Computed values

compound & symmetry & case & theory & remark & result \\
\hline
CaBi2 & Cmcm & holes & r²SCAN+SOC & The undoped crystal's own electrons and holes change the coefficient by 10 μV/K or more up to 10²¹ per cm³ at 300 K, up to 10²¹ at 600 K and up to 10²¹ at 900 K, and the second set's often at heavier doping and lower temperature too. Those values, of which some even have their sign reversed, hang on the overlap, and on giving electrons and holes the same relaxation time. r2SCAN can close a real gap & Seebeck coefficient S at T = 900 K and doping concentration 1e+18 cm⁻³ -36 uV/K; Seebeck coefficient S at T = 900 K and doping concentration 1e+19 cm⁻³ -36 uV/K; Seebeck coefficient S at T = 900 K and doping concentration 1e+20 cm⁻³ -37 uV/K; Seebeck coefficient S at T = 900 K and doping concentration 1e+21 cm⁻³ -32 uV/K \\
BaCu2S2 & I4/mmm & electrons & r²SCAN+SOC & The undoped crystal's own electrons and holes change the coefficient by 10 μV/K or more up to 10¹⁹ per cm³ at 900 K, and the second set's often at heavier doping and lower temperature too. Those values hang on the gap, and on giving electrons and holes the same relaxation time. r2SCAN usually makes a gap too narrow. HSE06 gives these bands a gap of 1.45 eV & Seebeck coefficient S at T = 900 K and doping concentration 1e+18 cm⁻³ -333 uV/K; Seebeck coefficient S at T = 900 K and doping concentration 1e+19 cm⁻³ -356 uV/K; Seebeck coefficient S at T = 900 K and doping concentration 1e+20 cm⁻³ -189 uV/K; Seebeck coefficient S at T = 900 K and doping concentration 1e+21 cm⁻³ -55 uV/K \\
Ag2CuPTe4 & I-4, tetragonal & holes & HSE06+SOC & - & Seebeck coefficient S at T = 900 K and doping concentration 1e+18 cm⁻³ 79 uV/K; Seebeck coefficient S at T = 900 K and doping concentration 1e+19 cm⁻³ 242 uV/K; Seebeck coefficient S at T = 900 K and doping concentration 1e+20 cm⁻³ 204 uV/K; Seebeck coefficient S at T = 900 K and doping concentration 1e+21 cm⁻³ 96 uV/K \\
NiAs-type magnesium selenide & #194 & holes & HSE06+SOC & - & Seebeck coefficient S at T = 900 K and doping concentration 1e+18 cm⁻³ 718 uV/K; Seebeck coefficient S at T = 900 K and doping concentration 1e+19 cm⁻³ 520 uV/K; Seebeck coefficient S at T = 900 K and doping concentration 1e+20 cm⁻³ 325 uV/K; Seebeck coefficient S at T = 900 K and doping concentration 1e+21 cm⁻³ 150 uV/K \\
orthorhombic BaMo$_2$O$_5$(SeO$_3$)$_2$ & #36 & holes & r²SCAN+SOC & The holes are so heavy that they may hop rather than move in bands, which the calculation assumes & Seebeck coefficient S at T = 900 K and doping concentration 1e+18 cm⁻³ 812 uV/K; Seebeck coefficient S at T = 900 K and doping concentration 1e+19 cm⁻³ 614 uV/K; Seebeck coefficient S at T = 900 K and doping concentration 1e+20 cm⁻³ 416 uV/K; Seebeck coefficient S at T = 900 K and doping concentration 1e+21 cm⁻³ 218 uV/K \\
chalcopyrite magnesium silicon nitride & - & holes & r²SCAN+SOC & - & Seebeck coefficient S at T = 900 K and doping concentration 1e+18 cm⁻³ 878 uV/K; Seebeck coefficient S at T = 900 K and doping concentration 1e+19 cm⁻³ 680 uV/K; Seebeck coefficient S at T = 900 K and doping concentration 1e+20 cm⁻³ 482 uV/K; Seebeck coefficient S at T = 900 K and doping concentration 1e+21 cm⁻³ 287 uV/K \\
tetragonal CoGa$_3$ & #136 & holes & r²SCAN+SOC & The undoped crystal's own electrons and holes change the coefficient by 10 μV/K or more up to 10²¹ per cm³ at 300 K, up to 10²¹ at 600 K and up to 10²¹ at 900 K, and the second set's often at heavier doping and lower temperature too. Those values, of which some even have their sign reversed, hang on the overlap, and on giving electrons and holes the same relaxation time & Seebeck coefficient S at T = 900 K and doping concentration 1e+18 cm⁻³ -31 uV/K; Seebeck coefficient S at T = 900 K and doping concentration 1e+19 cm⁻³ -31 uV/K; Seebeck coefficient S at T = 900 K and doping concentration 1e+20 cm⁻³ -31 uV/K; Seebeck coefficient S at T = 900 K and doping concentration 1e+21 cm⁻³ -33 uV/K \\
orthorhombic CsCuS$_4$ & #19 & electrons & HSE06+SOC & - & Seebeck coefficient S at T = 900 K and doping concentration 1e+18 cm⁻³ -789 uV/K; Seebeck coefficient S at T = 900 K and doping concentration 1e+19 cm⁻³ -590 uV/K; Seebeck coefficient S at T = 900 K and doping concentration 1e+20 cm⁻³ -391 uV/K; Seebeck coefficient S at T = 900 K and doping concentration 1e+21 cm⁻³ -189 uV/K \\
orthorhombic ZrTi$_2$N$_4$ & #63 & holes & r²SCAN+SOC & The undoped crystal's own electrons and holes change the coefficient by 10 μV/K or more up to 10²¹ per cm³ at 300 K, up to 10²¹ at 600 K and up to 10²¹ at 900 K, and the second set's often at heavier doping and lower temperature too. Those values hang on the overlap, and on giving electrons and holes the same relaxation time. r2SCAN can close a real gap. HSE06 gives these bands no gap & Seebeck coefficient S at T = 900 K and doping concentration 1e+18 cm⁻³ 5 uV/K; Seebeck coefficient S at T = 900 K and doping concentration 1e+19 cm⁻³ 5 uV/K; Seebeck coefficient S at T = 900 K and doping concentration 1e+20 cm⁻³ 9 uV/K; Seebeck coefficient S at T = 900 K and doping concentration 1e+21 cm⁻³ 43 uV/K \\
Sr2BiSbO6 & C2/m & electrons & HSE06+SOC & - & Seebeck coefficient S at T = 900 K and doping concentration 1e+18 cm⁻³ -638 uV/K; Seebeck coefficient S at T = 900 K and doping concentration 1e+19 cm⁻³ -442 uV/K; Seebeck coefficient S at T = 900 K and doping concentration 1e+20 cm⁻³ -257 uV/K; Seebeck coefficient S at T = 900 K and doping concentration 1e+21 cm⁻³ -118 uV/K \\
trigonal BaTiTeO$_6$ & #149 & electrons & r²SCAN+SOC & - & Seebeck coefficient S at T = 900 K and doping concentration 1e+18 cm⁻³ -665 uV/K; Seebeck coefficient S at T = 900 K and doping concentration 1e+19 cm⁻³ -467 uV/K; Seebeck coefficient S at T = 900 K and doping concentration 1e+20 cm⁻³ -272 uV/K; Seebeck coefficient S at T = 900 K and doping concentration 1e+21 cm⁻³ -98 uV/K \\
orthorhombic La$_2$SnO$_5$ & #62 & electrons & HSE06+SOC & - & Seebeck coefficient S at T = 900 K and doping concentration 1e+18 cm⁻³ -535 uV/K; Seebeck coefficient S at T = 900 K and doping concentration 1e+19 cm⁻³ -338 uV/K; Seebeck coefficient S at T = 900 K and doping concentration 1e+20 cm⁻³ -156 uV/K \\